antipolar Pbca phase of ZrO₂ with Gd substituted on 6.25% of the cation sites and 1.56% of the O sites vacant for charge compensation, epitaxially strained to the (111) plane of the polar phase at 0% biaxial strain, in its own lowest-energy orientation, single Zr₃₀Gd₂O₆₃ SQS / HSE06 on r2SCAN+rVV10 geometries (remark: not checked against measurements; 4f levels left out) / HOMO offset relative to the polar Pca2_1 film, with levels aligned at the anions: -0.11 eV / anion-aligned conduction band edge, with the polar Pca21 film's conduction band edge as zero: -0.21 eV
InGaZnO₄ glass, one H2O molecule, lowest-energy interstitial site of one cell, centre 2.01 Å from the nearest pristine host atom, shortest contact with the host H···O 1.46 Å, static configuration / r2SCAN+rVV10 (remark: a learned potential made the glass; for the intact gas, which may also react with the glass) / net Bader charge on the molecule: -0.03 e / maximum intramolecular bond length d_max: 1.019 angstrom / largest atomic displacement u_max (glass atoms only): 0.27 angstrom / E_strain (glass): 0.51 eV
bare Cu(111) slab, reaction HfCl4 → HfCl3* + Cl* at a full inhibitor layer of butanethiol (bound by BuSH → C4H9S* + ½ H2; 6.1 per nm²), surface cell area 1.48 nm², p = 10 Pa / transition-state theory on optB88-vdW//r2SCAN+rVV10 (remark: not checked against measurements; a higher saddle may lie on the way; a product has no bond to the surface, and might desorb; an inhibitor lifts off the surface, over an unknown barrier; includes a rearrangement of the surface; the inhibitors move aside, over an unknown barrier; with estimated vibrations) / log10 of the back-reaction rate constant in s⁻¹ at 250 °C: -3.6
bromellite (BeO), vanadium substitutional on Be, Δμi = 0 for all elements, relative to the elemental phases / rev-vdW-DF2 with HSE06 band edges (remark: not checked against measurements) / formation energy for EF in the middle of the band gap: 4.92 eV / lowest-formation-energy charge state at midgap: 1 e
ZrSiO₄ (I4₁/amd, tetragonal), missing Zr atom (VZr), charge -3, spin 1/2, about Cs symmetry, nucleus: Si with 4 O at 1.60 to 1.69 Å, 1.69 Å from the atom with the most spin / PBEsol on HSE06 geometries (remark: this charge is never the stable one; the state is in doubt; the isotropic part lacks core polarization) / isotropic hyperfine constant a(²⁹Si): 26.9 MHz / silicon-29 dipolar hyperfine coupling constant (A∥ − A_iso)/2: -0.63 MHz
the reaction (CH3)3CNH2* → (CH3)3CNH* + H* on Si-terminated tetragonal MoSi2(112) / optB88-vdW//rev-vdW-DF2 (remark: the same calculation in rev-vdW-DF2 missed its lab check) / reaction barrier measured from the adsorbed reactant: 1.01 eV / Ea,app (from the gas-phase reactant): -0.40 eV
the gas-phase dissociation GaHI → GaH + I / CCSD(T)//ωB97X-D3(BJ) (remark: not checked against measurements) / dissociation energy at 0 K: 1.60 eV
amorphous Ga2O3, Ga atom (neighbours O at 1.86, 1.88, 1.91, 2.02 and 2.06 Å; nearest metal Ga at 2.90 Å; 4.49 Å from the defect) at an O vacancy holding one H (charge 0; as H on metal; the missing O was bonded to 3 Ga; nearest metals Ga at 1.4 Å, Ga at 1.8 Å, Ga at 2.6 Å, Ga at 3.4 Å and Ga at 3.5 Å) / LAK on r2SCAN geometries (remark: not checked against measurements; a learned potential made the glass; the isotropic part lacks core polarization; this form is never the stable one in HSE06) / Fermi contact term of the ⁶⁹Ga nucleus: 32.2 MHz / ⁶⁹Ga hyperfine tensor principal component with the smallest absolute value: 28.4 MHz / principal ⁶⁹Ga hyperfine coupling constant of intermediate magnitude: 29.2 MHz / principal ⁶⁹Ga HFCC (largest in magnitude): 39.1 MHz
gas-phase dissociation MoO2(acac)2 → MoO2(acac) + acac, acac: acetylacetonato / PBE0-D3(BJ)//ωB97X-D3(BJ) (remark: not checked against measurements) / dissociation energy at 0 K: 3.06 eV
CN/Ni(111), slab area 0.85 × 10⁻¹⁴ cm² per cell / rev-vdW-DF2 (remark: not checked against measurements; the surface itself rearranges; at best metastable in rev-vdW-DF2) / integral formation energy per adsorbate at 10.6 nm⁻² coverage, vs. CH₄(g), NH₃(g) and H₂(g): 2.88 eV
non-crystalline SiO₂ with 4.1 surface OH groups per square nanometer, reaction O-H* + Hf(NEtMe)4 → O-Hf(NEtMe)3* + HNEtMe (Hf(NEtMe)4 = tetrakis(ethylmethylamido)hafnium) at a full inhibitor layer of acetic acid (bound by AcOH + OH* → C2H3O2* + H2O; 3.4 per nm²), surface cell area 1.45 nm², p = 10 Pa / transition-state theory on ωB97M-V//r2SCAN+rVV10 (remark: not checked against measurements; from a constrained structure, not a true saddle; one patch of a glass that a learned potential made; the slab has a lower form; with estimated vibrations) / Arrhenius activation energy at 250 °C, relative to the adsorbed state: 0.56 eV / log10[k(250 °C)/s⁻¹] for the adsorbed precursor state reacting: 7.7 / log10 of the back-reaction rate constant in s⁻¹ at 250 °C: 2.8 / log10 of the reactive uptake coefficient at 250 °C: -7.7
(2×1)-reconstructed Si₀.₅Ge₀.₅(100) surface with each dimer atom terminated by one hydrogen atom, etch step (*Si)2Ge(OH)2 + H2O(g) → (*Si)Ge(OH)3 + *SiH (H2O breaking the Ge-Si back bond; once the site has reacted with 1 H2O), at the germanium atom that originally has 1.79 and 1.80 Å Ge-O bonds and 2.40 and 2.41 Å Ge-Si bonds, losing the 2.41 Å bond, 1.22 nm² per cell / rev-vdW-DF2//r2SCAN+rVV10 (remark: not checked against measurements; one random arrangement of the alloy) / pre-reaction adsorption energy (negative = favorable): -0.49 eV / energy change on forming the product from the separated reactants: 0.02 eV